Formula	Symmetry	Case	Functional	Remark	Result
Y2Fe3Si	P63/mmc	(10-10) surface, 13.2 Å film	DFT-PBEsol	-	net spin moment 0.79 μ_B/atom
Ga<sub>4</sub>Mn<sub>3</sub>(10-11) surface	R-3m	d<sub>slab</sub> = 10.6 Å	r2SCAN+rVV10	doubtful: it includes the strain energy of another functional's geometry	surface energy per unit area 1.43 J/m²
InRh<sub>2</sub>Mg(110) surface	Fm-3m	d<sub>slab</sub> = 6.6 Å	DFT-PBEsol	-	surface energy per unit area 1.73 J/m²
GeSi<sub>2</sub>(110) surface	I4<sub>1</sub>/amd	film thickness: 12.4 Å, termination: H	DFT-PBEsol	-	CBM depth below vacuum 3.81 eV
PdMoV<sub>2</sub>	P4/mmm	-	DFT-PBEsol	-	frequency of the lowest Γ-point optical mode (negative values denote imaginary frequencies) 138.8 cm-1
α-MoO<sub>3</sub>	-	substitutional Ge on the O site (site 1 of 3), dopant: Ge, 8.33%	DFT-PBEsol	doubtful	total spin moment per cell 0.250 Bohr magnetons; maximum spin magnetic moment on a single atom 0.063 Bohr magnetons
CaNa<sub>2</sub>Br<sub>4</sub>	C2/m	-	DFT-PBEsol	-	formation energy -1.88 eV per atom
SnInPt<sub>4</sub>Ba<sub>2</sub>(10-10) surface	P-3m1	d<sub>slab</sub> = 8.0 Å	r2SCAN+SOC	-	surface energy per unit area 1.17 J/m²
Zr<sub>4</sub>ZnC<sub>2</sub>Bi	P-6m2	neutral C vacancy defect, vs. pure elements, 32 atoms/cell	PET-OMAD-S (machine-learned potential)	-	E<sub>form</sub> 2.86 eV
CoTl<sub>2</sub>MgF<sub>6</sub>	Fm-3m	substitutional Fe on the Co site, 1/4 substitution	PBEsol+DMFT	-	largest lasting magnetic moment of any d shell in the paramagnetic regime 3.909 Bohr magnetons; highest instantaneous on-site magnetic moment of the d electrons 3.920 Bohr magnetons
stannite Cu2CdSnS4	I-42m	Mo substituting for Sn, 1 in 5	DFT (r2SCAN)	-	lattice parameter along the a axis 5.572 Å; unit cell dimension c 10.82 Å; doped-site bond distance d<sub>avg</sub>, averaged over the 4 nearest neighbours 2.320 Å; relative change in volume per atom -0.952 %
Zr<sub>3</sub>Mg<sub>2</sub>O<sub>8</sub>	C2/m	-	rev-vdW-DF2	-	computed largest spacing between adjacent energy levels near the Fermi level 3.846 eV; computed highest occupied to lowest unoccupied eigenvalue gap 3.846 eV
MoVSe4	Pm	sheet, 1 layer	rev-vdW-DF2	-	E<sub>vac</sub> − E<sub>F</sub> 5.60 eV
In3GaN4	P-4m2	neutral In vacancy (site 2 of 2), 32-atom cell	DFT (r2SCAN)	-	mean outward NN displacement Δr around the defect 0.217 Å; largest atomic shift in the host crystal 0.219 Å
MgZn2-type Cd<sub>2</sub>Yb(10-10) surface	-	d<sub>slab</sub> = 15.4 Å	optPBE-vdW	doubtful: it includes the strain energy of another functional's geometry	surface energy per unit area 0.72 J/m²
Zn<sub>2</sub>Cu<sub>7</sub>Ca<sub>3</sub>	R-3m	-	DFT (r2SCAN)	-	N(E) within ~0.4 eV of E<sub>F</sub> 0.448 states/eV per atom; arithmetic mean of the Voigt and Reuss shear moduli 25.30 GPa; E<sub>Hill</sub> 68.69 GPa; elastic constant C<sub>11</sub> 104.8 GPa; elastic constant C<sub>12</sub> 66.54 GPa; elastic constant C<sub>13</sub> 62.11 GPa
Ta4Nb5	P-3m1	(10-10) surface, 16.1 Å film	HISS	-	computed band gap 0.00 eV
FeGdC<sub>2</sub>	Amm2	-	hybrid DFT (HSE06)	doubtful: it includes the strain energy of another functional's geometry	formation energy -0.07 eV per atom
PtCo<sub>7</sub>	Fm-3m	-	MEAM (force field)	-	arithmetic mean of the Voigt and Reuss shear moduli 86.17 GPa; E<sub>Hill</sub> 228.0 GPa; elastic constant C<sub>11</sub> 305.7 GPa; elastic constant C<sub>12</sub> 168.5 GPa; elastic constant C<sub>44</sub> 100.4 GPa; ω<sub>max</sub>(Γ) of the simulation cell 252.8 cm-1
Ca3Pt2In3	P31m	Ir substituting for Pt, 1 in 6	DFT (LDA)	-	N(E) within ~0.4 eV of E<sub>F</sub> 0.558 states/eV per atom
WSTe	-	substitutional In on the W site (6-fold site) in a sheet, 1/12 substitution	DFT (LDA)	doubtful	E<sub>vac</sub> − E<sub>F</sub> 5.04 eV
ScPS<sub>4</sub>	-	substitutional Pb on the Sc site in a sheet, 1/6 substitution	hybrid DFT (HSE06)	-	computed largest spacing between adjacent energy levels near the Fermi level 2.116 eV; computed highest occupied to lowest unoccupied eigenvalue gap 0.668 eV; total spin moment per cell 1 Bohr magnetons; maximum spin magnetic moment on a single atom 0.145 Bohr magnetons
AlCu<sub>4</sub>Ni<sub>2</sub>	R3m	-	DFT-PBEsol	-	average volume per atom 11.5 A^3/atom
Sc<sub>3</sub>Bi<sub>2</sub>LaO<sub>9</sub>	Cm	-	DFT-PBEsol	-	formation energy -2.71 eV per atom